Calculated properties

Formula  Case  Method  Remark  ΔE<sub>rem</sub> (minimum over sites found, any ligands supplied by the surface) [eV]
3.1 O per nm² adsorbed on Ge(100)-(2×1) with both atoms of every dimer singly capped by H  removal of one surface atom as Ge(g), 1.28 nm^2 surface supercell  HSE06//r2SCAN+rVV10  not checked against measurements; a rebuilt layer, which a real surface needn't reach; an upper bound  4.43
AlN(0001), with NH2 on three in four of the top Al atoms and NH3 on the rest, after adsorbing 1.0 HCl per nm²  removal of one surface atom as NH3(g), 1.00 nm² cell  rev-vdW-DF2//r2SCAN+rVV10  not checked against measurements; a rebuilt layer, which a real surface needn't reach; an upper bound; the polar slab has an unscreened field  1.79
Si(110)-H surface with 9.6 nm⁻² of additional adsorbed H on top of one H per top Si atom  removal of one surface atom as SiH4(g), 1.25 nm^2 surface supercell  rev-vdW-DF2//r2SCAN+rVV10  not checked against measurements; a rebuilt layer, which a real surface needn't reach; an upper bound  1.22
initially bare (110)-oriented GaAs after a surface uptake of 0.7 × 10¹⁴ HCl/cm²  removal of one surface atom as GaCl(g), 1.35 nm^2 surface supercell  rev-vdW-DF2//r2SCAN+rVV10  not checked against measurements; an upper bound  2.07
initially bare diamond(100), with symmetric dimers (2×1), after adsorbing 19.8 Cl per nm²  removal of one surface atom as CCl4(g), 1.01 nm² cell  rev-vdW-DF2//r2SCAN+rVV10  not checked against measurements; a rebuilt layer, which a real surface needn't reach; an upper bound; r2SCAN+rVV10's magnetism here may be an artefact  1.83
GaN(10-10), with one F on each top Ga and one H on each top N, after adsorbing 8.1 HF per nm²  removal of one surface atom as GaF3(g), 0.99 nm² cell  r2SCAN+rVV10  not checked against measurements; a rebuilt layer, which a real surface needn't reach; an upper bound  2.74
initially bare Nb(110), after adsorbing 19.6 N per nm²  removal of one surface atom as Nb(g), 0.92 nm² cell  RPBE//r2SCAN+rVV10  not checked against measurements; an upper bound  7.11
4H-SiC(000-1), with one H on each top C atom, after adsorbing 4.1 HCl per nm²  removal of one surface atom as SiCl3(g), 0.98 nm² cell  HSE06//r2SCAN+rVV10  not checked against measurements; a rebuilt layer, which a real surface needn't reach; an upper bound; on the hexagonally stacked one of this polytype's two terraces  3.04
Ru(10-10) slab, initially bare, with N surface coverage of 2.2 atoms per square nanometre  removal of one surface atom as Ru(g), 0.92 nm^2 surface supercell  rev-vdW-DF2//r2SCAN+rVV10  not checked against measurements; an upper bound; r2SCAN+rVV10's magnetism here may be an artefact  8.37
initially bare tetragonal SrTiO3(001), SrO-ended, after adsorbing 14.9 HF per nm²  removal of one surface atom as TiF4(g), 1.21 nm² cell  r2SCAN+rVV10  not checked against measurements; a rebuilt layer, which a real surface needn't reach; an upper bound  6.43
initially bare amorphous InGaZnO4, after adsorbing 3.4 HF per nm²  removal of one surface atom as GaF3(g), 1.16 nm² cell  rev-vdW-DF2//r2SCAN+rVV10  not checked against measurements; a rebuilt layer, which a real surface needn't reach; an upper bound; one patch of a glass that a learned potential made  5.83
β-Si<sub>3</sub>N<sub>4</sub>(0001) (6.0 OH nm⁻², 6.0 NH nm⁻²) covered with 0.7 nm⁻² of adsorbed HCl  removal of one surface atom as NH3(g), 1.50 nm^2 surface supercell  rev-vdW-DF2//r2SCAN+rVV10  not checked against measurements; an upper bound; the starting surface has a lower form  4.24
rearranged form of fluorinated α-Al2O3(1-102), with terminal F and bridging F, after replacing 4.9 O per nm² by 2 F each  removal of one surface atom as AlF3(g), 1.22 nm^2 surface supercell  RPBE//r2SCAN+rVV10  not checked against measurements; a rebuilt layer, which a real surface needn't reach; an upper bound  1.76
F-covered InP(110) at a coverage of 20.4 F atoms/nm², starting from the clean surface  removal of one surface atom as PF3(g), 1.47 nm^2 surface supercell  r2SCAN+rVV10  not checked against measurements; a rebuilt layer, which a real surface needn't reach; an upper bound  0.49
rearranged form of bare C54-TiSi<sub>2</sub>(001), after adsorbing 23.0 F per nm²  removal of one surface atom as SiF4(g), 1.57 nm^2 surface supercell  rev-vdW-DF2//r2SCAN+rVV10  not checked against measurements; a rebuilt layer, which a real surface needn't reach; an upper bound; its electronic state is in doubt; r2SCAN+rVV10's magnetism here may be an artefact  0.65
F-covered HfN(100) at a coverage of 2.5 F atoms/nm², starting from the clean surface  removal of one surface atom as HfF(g), 0.81 nm^2 surface supercell  rev-vdW-DF2//r2SCAN+rVV10  not checked against measurements; an upper bound  7.72
initially bare cubic TaN(100), after adsorbing 10.4 O per nm²  removal of one surface atom as NO(g), 0.77 nm² cell  r2SCAN+rVV10  not checked against measurements; a lower structure may exist; a rebuilt layer, which a real surface needn't reach; an upper bound; r2SCAN+rVV10's magnetism here may be an artefact; the slab may be too thin; the starting surface has a lower form  8.36